| Formula | Space group | System | Functional | Remark | Result |
|---|---|---|---|---|---|
| NaPb3 | P4/mmm | -2.25% equibiaxial strain in (110), other strain components zero | SevenNet-0 (machine-learned potential) | doubtful | E_strain 6.976 meV atom⁻¹; mean in-plane stress (negative in compression) -1.744 GPa |
| ordered GaAs0.6Sb0.4 | R3m | +3.6% biaxial strain parallel to (11-20) | GGA-PBEsol | - | E_strain 22.97 meV atom⁻¹; mean in-plane stress (negative in compression) 4.055 GPa |
| FeMnNi6 | P4/mmm | +1.5% equibiaxial strain in (001), other strain components zero | SevenNet-0 (machine-learned potential) | - | E_strain 5.713 meV atom⁻¹; mean in-plane stress (negative in compression) 5.300 GPa |
| NiAgCu4Al2 | R3m | +1.6% uniaxial strain along [11-20], other dimensions held | EAM (force field) | - | E_strain 1.745 meV atom⁻¹; longitudinal stress in uniaxial tension (+) or compression (−) 2.462 GPa |
| MoO9W2 | Cmmm | uniaxially strained by -1% along [010] | GGA-PBE | - | E_strain 1.635 meV atom⁻¹; longitudinal stress in uniaxial tension (+) or compression (−) -3.423 GPa |
| CrKSe2 | R-3m | +1.5% equibiaxial strain in (0001), other strain components zero | MACE-MPA-0 (machine-learned potential) | - | E_strain 3.637 meV atom⁻¹; mean in-plane stress (negative in compression) 1.571 GPa |
| ClCs2F | R-3m | +2.4% equibiaxial strain in (0001), other strain components zero | r²SCAN | - | E_strain 3.797 meV atom⁻¹; mean in-plane stress (negative in compression) 0.855 GPa |
| O5TiW | Amm2 | +1.5% biaxial strain parallel to (010) | MACE-MPA-0 (machine-learned potential) | - | E_strain 7.404 meV atom⁻¹; mean in-plane stress (negative in compression) 5.696 GPa |